{"compound": "bare bixbyite In2O3(111)", "system": "etch step *OH + *OH → *O + H2O(g) (H2O forming from OH and a neighbouring OH; once the site has reacted with 2 HBr), 1.78 nm² cell", "method": "r2SCAN+rVV10", "remark": "not checked against measurements; the initial surface may have a lower form", "reaction energy (products separated) [eV]": 2.84}
{"compound": "elementary step Al(C2H5)2* → Al(C2H5)* + C2H5* over Al/Cu-terminated CuAl2(101) (θ phase)", "method": "rev-vdW-DF2", "remark": "this method puts whole depositions too far uphill", "reaction energy relative to isolated adsorbed species, without coadsorbate interactions [eV]": -0.14}
{"compound": "reaction MoBr4* + Si* -> MoBr3* + SiBr* on silicon-terminated Mo3Si(110) precovered with 17.7 Si/nm²", "system": "1.35 nm² cell", "method": "optB88-vdW//rev-vdW-DF2", "remark": "this method puts whole depositions too far uphill; the surface itself rearranges; an adsorbed state may be short-lived; the search may have missed a lower arrangement of the layer", "reaction energy relative to isolated adsorbed species, without coadsorbate interactions [eV]": -1.20}
{"compound": "AlI–Cl bond-breaking step AlClI* → AlI* + Cl* on Al-terminated D023-ZrAl3(110)", "method": "rev-vdW-DF2", "remark": "this method puts whole depositions too far uphill", "reaction energy relative to isolated adsorbed species, without coadsorbate interactions [eV]": 0.13}
{"compound": "TiO2 glass", "system": "reaction Ti-O + H2S → Ti-SH + H-O of one molecule with one Ti-O bond, at one 1.94 Å bond picked as typical, with the attacked Ti bonded to 6 O, and the leaving O to 3 Ti at angles of 113° and 134° to the bond", "method": "rev-vdW-DF2 on r2SCAN+rVV10 geometries", "remark": "the same calculation in r2SCAN+rVV10 missed its lab check on reaction energies; a learned potential made the glass; other bonds change too; the search is unsure in glasses with a metal; the molecule splits at another bond first", "product-state energy with the free molecule plus empty glass as the zero of energy (negative = more stable) [eV]": 1.75}
{"compound": "dissociation of adsorbed HfH(NH)Cl into adsorbed Hf(NH)Cl and H on the Hf/N-terminated HfN(100) surface", "method": "optB88-vdW//rev-vdW-DF2", "remark": "this method puts whole depositions too far uphill", "reaction energy relative to isolated adsorbed species, without coadsorbate interactions [eV]": 0.41}
{"compound": "InN (11-20) surface, otherwise clean", "system": "reaction NH2* → NH* + H* (decomposition of an adsorbed fragment; the group's H moves to a surface N atom that is three or more bonds from its site, and its N atom bonds to a surface In atom that is two bonds from its site) at two bonded surface atoms (In-NH2 and N-H), 1.40 nm² cell", "method": "RPBE//r2SCAN+rVV10", "remark": "not checked against measurements", "reaction energy, E(products) − E(reactants) [eV]": 0.87, "reaction energy for forming the product at the most favorable site found [eV]": 0.47}
{"compound": "the reaction H2O* → OH* + H* on Ru(0001) precovered with 1.9 (Cp) per nm²", "system": "1.59 nm² cell", "method": "RPBE//rev-vdW-DF2", "remark": "not checked against measurements", "reaction energy relative to isolated adsorbed species, without coadsorbate interactions [eV]": -0.34}
{"compound": "the reaction Al(Me-amd)(CH3)* → Al(CH3)* + Me-amd* on Al/Cu-terminated η2-CuAl(001) (axes b < c < a)", "system": "Me-amd: N,N'-dimethylacetamidinate", "method": "RPBE//rev-vdW-DF2", "remark": "this method puts whole depositions too far uphill", "reaction energy relative to isolated adsorbed species, without coadsorbate interactions [eV]": 0.01}
{"compound": "amorphous SiCN:H with a hydrogen content of 21 at.% (simulation cell Si46N32C26H28)", "system": "reaction Si-N + HCl → Si-Cl + H-N of one molecule with one Si-N bond, at one 1.79 Å bond picked for a low product, with the attacked Si bonded to 1 H and 3 N, and the leaving N to 3 Si at angles of 89° and 120° to the bond", "method": "r2SCAN+rVV10", "remark": "this method missed its lab check on reaction energies; the glass is a bond-switching model; this glass's gap and easiest reactions may be those of defects", "product-state energy with the free molecule plus empty glass as the zero of energy (negative = more stable) [eV]": -1.50}
{"compound": "(2×1)-reconstructed Si(100) surface with each dimer atom capped by a single H", "system": "etch step (*Si)2(*SiH)Si• + SF4(g) → (*Si)2(*SiH)SiF + SF3(g) (the dangling bond taking F from SF4), 1.18 nm² cell", "method": "r2SCAN+rVV10", "remark": "not checked against measurements; a structure isn't fully relaxed", "E(separated products) − E(separated reactants) [eV]": -1.74, "desorption energy E_des of the volatile product [eV]": 0.24}
{"compound": "CH3NC(CH3)(O)NCH2* → CH3NC(CH3)O* + CH2N* on Co(0001)", "method": "optB88-vdW//rev-vdW-DF2", "remark": "not checked against measurements", "reaction energy relative to isolated adsorbed species, without coadsorbate interactions [eV]": -1.43}
{"compound": "hydrogen-passivated germanium (001) surface with 2×1 periodicity", "system": "reaction SiCl4(g) + H* → SiCl3* + HCl(g) (exchange with a surface group; the two bonds swap partners) at a surface Sn atom next to Ge, 2.56 nm² cell", "method": "ωB97M-V//r2SCAN+rVV10", "remark": "not checked against measurements", "energy of reaction between isolated reactants and isolated products [eV]": 0.23}
{"compound": "(100) surface of Si0.5Ge0.5 in the 2×1 reconstruction with one F at each end of every dimer", "system": "etch step H(g) → H (on the site's neighbour Ge), with the surface's Ge-Ge parted (the first reaction of H• near the Si-Ge back bond of (*Ge)(*GeF)(*Si)SiF), near the site: one Ge that starts bonded to Si at 2.39, Ge at 2.44, Ge at 2.44 and Ge at 2.45 Å, 1.22 nm² cell", "method": "rev-vdW-DF2//r2SCAN+rVV10", "remark": "not checked against measurements; one random arrangement of the alloy", "product energy relative to the separated reactants [eV]": -1.25}
{"compound": "reaction AlH(Cp)* → Al(Cp)* + H* on Al-terminated Ni2Al3(10-11)", "method": "optB88-vdW//rev-vdW-DF2", "remark": "this method puts whole depositions too far uphill", "reaction energy relative to isolated adsorbed species, without coadsorbate interactions [eV]": 0.00}
{"compound": "CHOH* → CH* + OH* on CH3C-precovered Ir(111) (5.8 CH3C/nm²)", "system": "1.03 nm² cell", "method": "RPBE//rev-vdW-DF2", "remark": "not checked against measurements", "reaction energy relative to isolated adsorbed species, without coadsorbate interactions [eV]": -0.04}
{"compound": "clean Ge(001)-(2×1) surface", "system": "reaction SiH2Cl2(g) → SiHCl2* + H* (dissociative adsorption; SiHCl2 goes to the B atom and H to the Ge atom) at the two atoms of one dimer (bare Ge and bare B), 2.56 nm² cell", "method": "HSE06-D3(BJ)//r2SCAN+rVV10", "remark": "not checked against measurements; one fragment hasn't reached its own site; other bonds change too", "reaction energy from separated reactants to product [eV]": -1.73}
{"compound": "reaction CHC* → CH* + C* on Mo/Si-terminated tetragonal MoSi2(110)", "method": "rev-vdW-DF2", "remark": "not checked against measurements", "reaction energy relative to isolated adsorbed species, without coadsorbate interactions [eV]": -0.96}
{"compound": "dissociation of adsorbed HCN into adsorbed CH and N on the Si/Ti-terminated Ti5Si3(0001) surface", "method": "rev-vdW-DF2", "remark": "not checked against measurements; the program warned about an electronic state; an adsorbed atom has sunk below the surface", "reaction energy relative to isolated adsorbed species, without coadsorbate interactions [eV]": -2.21}
{"compound": "the reaction Zr(MeCp)(CH3)* → Zr(CH3)* + (MeCp)* on Si-terminated ZrSi2(021) (axes c < a < b)", "method": "r2SCAN+rVV10//rev-vdW-DF2", "remark": "this method puts whole depositions too far uphill", "reaction energy relative to isolated adsorbed species, without coadsorbate interactions [eV]": 1.21}
{"compound": "dissociation of adsorbed NH2 into NH* and H* on the Ru/Si-terminated (110) surface of CsCl-type RuSi at an extra Si precoverage of 14.4 nm⁻²", "system": "0.97 nm² cell", "method": "r2SCAN+rVV10//rev-vdW-DF2", "remark": "not checked against measurements; the surface itself rearranges", "reaction energy relative to isolated adsorbed species, without coadsorbate interactions [eV]": -0.38}
{"compound": "hydroxylated α-Al2O3(0001) with 15.3 bridging OH per nm²", "system": "reaction O-H* + (O)2SiCl2* → (O)3SiCl* + HCl (later ligand exchange; following O-H* + SiCl4 → O-SiCl3* + HCl and then O-H* + O-SiCl3* → (O)2SiCl2* + HCl; the grafted Si is bonded to two O of the surface), 1.37 nm² cell", "method": "HSE06-D3(BJ)//r2SCAN+rVV10", "remark": "not checked against measurements", "energy of the separated products relative to the initial state [eV]": 0.65, "ΔE to the adsorbed products (before desorption) [eV]": 0.17, "E_des of the gas-phase product [eV]": 0.48}
{"compound": "elementary step SiH4* ⟶ SiH3* + H* on a Rh(111) surface precovered with hexafluoroacetylacetonate at 1.3 nm⁻²", "system": "1.57 nm² cell, hfac: hexafluoroacetylacetonate", "method": "RPBE//rev-vdW-DF2", "remark": "not checked against measurements; an adsorbed state may be short-lived; only a state on top of the layer, and a chemisorbed one may have been missed; it may split as it lands", "reaction energy relative to isolated adsorbed species, without coadsorbate interactions [eV]": -2.05}
{"compound": "B/P co-doped amorphous silica (3 B and 2 P per 14 Si, Si28B6P4O75 supercell)", "system": "reaction B-O + CH3OH → B-OCH3 + H-O of one molecule with one B-O bond, at one 1.36 Å bond picked as typical, with the attacked B bonded to 3 O, and the leaving O to 1 B and 1 Si at an angle of 124° to the bond", "method": "r2SCAN+rVV10", "remark": "this method missed its lab check on reaction energies; the glass is a bond-switching model", "product-state energy with the free molecule plus empty glass as the zero of energy (negative = more stable) [eV]": -0.07}